Computed values

crystal	symmetry	method	result
orthorhombic Cr$_{3}$BeN	Cmcm, orthorhombic	DFT-r2SCAN	shear elastic modulus 119 GPa; Young's modulus E 270 GPa
cubic Mg$_{3}$GeN	Pm$\bar{3}$m, cubic	DFT-r2SCAN	shear elastic modulus 49 GPa; Young's modulus E 125 GPa
monoclinic Lu$_{2}$MgTiO$_{6}$	P2$_{1}$/c, monoclinic	DFT-r2SCAN	shear elastic modulus 99 GPa; Young's modulus E 251 GPa
monoclinic Lu$_{4}$HfTi$_{3}$O$_{14}$	Cc, monoclinic	r2SCAN+U	shear elastic modulus 85 GPa
cubic lutetium dodecaboride (LuB$_{12}$)	Fm$\bar{3}$m, cubic	DFT-r2SCAN	shear elastic modulus 210 GPa; Young's modulus E 481 GPa
orthorhombic ZnBe$_{2}$N$_{2}$	Cmc2$_{1}$, orthorhombic	DFT-r2SCAN	shear elastic modulus 24 GPa; Young's modulus E 66 GPa
orthorhombic RbCuTeS$_{3}$	Pmn2$_{1}$, orthorhombic	r2SCAN+rVV10	shear elastic modulus 13 GPa; Young's modulus E 33 GPa
orthorhombic MgSc$_{3}$CrZr$_{3}$N$_{8}$	Pmmm, orthorhombic	DFT-r2SCAN	shear elastic modulus 172 GPa; Young's modulus E 414 GPa